DFT results

## β-Ga2O3 (C2/m), Ca on Ga's site next to interstitial Ga, charge +1, spin 1/2, on the Ga site with 6 O at a mean 2.00 Å, about C1 symmetry, nucleus: O with 3 Ga at 1.84 to 1.94 Å, 2.91 Å from the atom with the most spin
r2SCAN on HSE06 geometries results
remark: this charge is never the stable one; in a test radical the isotropic part was over 25% off the all-electron value
¹⁷O hyperfine coupling (A_xx + A_yy + A_zz)/3: -90.4 MHz
electron–nuclear dipolar coupling constant T for ¹⁷O (A∥ = A_iso + 2T): -13.4 MHz

## m-hafnium oxide, osmium replacing hafnium, charge +1, spin 3/2, about C1 symmetry, nucleus: O with 1 Os at 1.94 Å and 2 Hf at 2.11 Å, 1.94 Å from the atom with the most spin
HSE06 hybrid DFT results
¹⁷O hyperfine coupling (A_xx + A_yy + A_zz)/3: -3.49 MHz
electron–nuclear dipolar coupling constant T for ¹⁷O (A∥ = A_iso + 2T): -4.18 MHz
¹⁷O quadrupolar coupling constant C_Q: -4.28 MHz
quadrupolar asymmetry parameter η_Q: 0.43
N↑ − N↓ in the atom's Voronoi cell: 0.108 electrons
local s-channel spin population (PAW-sphere projection): 0.002 electrons

## zircon-type hafnium silicate, defect pair of boron replacing silicon and phosphorus replacing silicon, charge -1, spin 1/2, about C1 symmetry, nucleus: O with 1 P at 1.60 Å and 2 Hf at 2.21 to 2.28 Å, 1.6 Å from the atom with the most spin
r2SCAN on HSE06 geometries results
remark: this charge is never the stable one; in a test radical the isotropic part was over 25% off the all-electron value
¹⁷O hyperfine coupling (A_xx + A_yy + A_zz)/3: -16.9 MHz
electron–nuclear dipolar coupling constant T for ¹⁷O (A∥ = A_iso + 2T): -3.65 MHz

## monoclinic ZrO2 (P21/c), Os on Zr's site, charge -1, spin 1/2, about C1 symmetry, nucleus: O with 1 Os at 2.01 Å and 2 Zr at 2.01 to 2.15 Å, 2.01 Å from the atom with the most spin
HSE06 hybrid DFT results
¹⁷O hyperfine coupling (A_xx + A_yy + A_zz)/3: -2.86 MHz
electron–nuclear dipolar coupling constant T for ¹⁷O (A∥ = A_iso + 2T): -6.24 MHz
¹⁷O quadrupolar coupling constant C_Q: -3.27 MHz
quadrupolar asymmetry parameter η_Q: 0.55
N↑ − N↓ in the atom's Voronoi cell: 0.043 electrons
PAW-sphere p spin population of the atom: 0.019 electrons

## wurtzite zinc oxide (P6₃mc, #186), rhenium replacing zinc, charge +3, spin 1, about C3v symmetry, nucleus: O with 3 Zn at 1.98 to 1.99 Å and 1 Re at 2.10 Å, 2.1 Å from the atom with the most spin
HSE06 hybrid DFT results
¹⁷O hyperfine coupling (A_xx + A_yy + A_zz)/3: 2.36 MHz
electron–nuclear dipolar coupling constant T for ¹⁷O (A∥ = A_iso + 2T): 1.81 MHz
¹⁷O quadrupolar coupling constant C_Q: -1.27 MHz
quadrupolar asymmetry parameter η_Q: 0.00
N↑ − N↓ in the atom's Voronoi cell: 0.037 electrons
local s-channel spin population (PAW-sphere projection): -0.001 electrons

## ordered Hf₀.₅Zr₀.₅O₂ (Pc, #7), defect pair of nitrogen replacing oxygen and yttrium replacing zirconium, polar orthorhombic phase, Hf and Zr in alternate (001) planes, charge +1, spin 1/2, on the O site with 2 Hf and 1 Zr at a mean 2.11 Å, about C1 symmetry, nucleus: O with 1 N at 1.36 Å, 1 Hf at 2.10 Å and 1 Zr at 2.26 Å, 1.36 Å from the atom with the most spin
DD-PBE0 on HSE06 geometries results
¹⁷O hyperfine coupling (A_xx + A_yy + A_zz)/3: -20.2 MHz
electron–nuclear dipolar coupling constant T for ¹⁷O (A∥ = A_iso + 2T): -40.3 MHz
¹⁷O quadrupolar coupling constant C_Q: -10.5 MHz
N↑ − N↓ in the atom's Voronoi cell: 0.226 electrons

## α-alumina, defect pair of carbon replacing aluminum and carbon replacing aluminum, charge +3, spin 1/2, about C1 symmetry, nucleus: O with 3 Al at 1.80 to 1.84 Å, 2.63 Å from the atom with the most spin
DD-PBE0 on HSE06 geometries results
¹⁷O hyperfine coupling (A_xx + A_yy + A_zz)/3: -6.48 MHz
electron–nuclear dipolar coupling constant T for ¹⁷O (A∥ = A_iso + 2T): -4.29 MHz
¹⁷O quadrupolar coupling constant C_Q: 3.82 MHz
N↑ − N↓ in the atom's Voronoi cell: 0.022 electrons

## MgO (Fm-3m), Ga on Mg's site next to a vacancy of Mg, charge 0, spin 1/2, about Cs symmetry, nucleus: O with 6 Mg at 2.08 to 2.14 Å, 2.94 Å from the atom with the most spin, mean of 2 alike
DD-PBE0 on HSE06 geometries results
remark: HSE06, which gave the structure, may spread the hole too far
¹⁷O hyperfine coupling (A_xx + A_yy + A_zz)/3: -2.55 MHz
electron–nuclear dipolar coupling constant T for ¹⁷O (A∥ = A_iso + 2T): -4.15 MHz
¹⁷O quadrupolar coupling constant C_Q: -0.64 MHz
N↑ − N↓ in the atom's Voronoi cell: 0.022 electrons

## zircon (ZrSiO₄), aluminum replacing silicon, charge 0, spin 1/2, about Cs symmetry, nucleus: O with 1 Al at 1.82 Å and 2 Zr at 2.22 to 2.36 Å, with the most spin
HSE06 hybrid DFT results
remark: a lower, rearranged state exists
¹⁷O hyperfine coupling (A_xx + A_yy + A_zz)/3: -47.1 MHz
electron–nuclear dipolar coupling constant T for ¹⁷O (A∥ = A_iso + 2T): -126 MHz
¹⁷O quadrupolar coupling constant C_Q: -14.6 MHz
quadrupolar asymmetry parameter η_Q: 0.17
N↑ − N↓ in the atom's Voronoi cell: 0.853 electrons
local s-channel spin population (PAW-sphere projection): 0.012 electrons

## α-quartz silica (P3₂21, #154), defect pair of hafnium replacing silicon and nitrogen replacing oxygen, charge +2, spin 1/2, about C1 symmetry, nucleus: O with 2 Si at 1.58 to 1.61 Å, 3.46 Å from the atom with the most spin
r2SCAN on HSE06 geometries results
remark: in a test radical the isotropic part was over 25% off the all-electron value
¹⁷O hyperfine coupling (A_xx + A_yy + A_zz)/3: -2.73 MHz
electron–nuclear dipolar coupling constant T for ¹⁷O (A∥ = A_iso + 2T): -3.07 MHz

## anatase TiO2 (I41/amd), Al on Ti's site next to F on O's site, charge +1, spin 1/2, about C1 symmetry, nucleus: O with 3 Ti at 1.92 to 1.99 Å, 2.73 Å from the atom with the most spin
PBEsol on HSE06 geometries results
remark: a lower, rearranged state exists
¹⁷O hyperfine coupling (A_xx + A_yy + A_zz)/3: -6.34 MHz
electron–nuclear dipolar coupling constant T for ¹⁷O (A∥ = A_iso + 2T): -9.67 MHz
¹⁷O quadrupolar coupling constant C_Q: -1.06 MHz
N↑ − N↓ in the atom's Voronoi cell: 0.062 electrons

## rutile germanium dioxide (P4₂/mnm, #136), defect pair of gallium replacing germanium and gallium replacing germanium, charge 0, spin 1, about Cs symmetry, nucleus: O with 3 Ge at 1.89 to 1.90 Å, 2.61 Å from the atom with the most spin, mean of 2 alike
PBEsol on HSE06 geometries results
remark: not a gapped ground state in this method
¹⁷O hyperfine coupling (A_xx + A_yy + A_zz)/3: -1.43 MHz
electron–nuclear dipolar coupling constant T for ¹⁷O (A∥ = A_iso + 2T): -3.61 MHz
¹⁷O quadrupolar coupling constant C_Q: 7.02 MHz
N↑ − N↓ in the atom's Voronoi cell: 0.045 electrons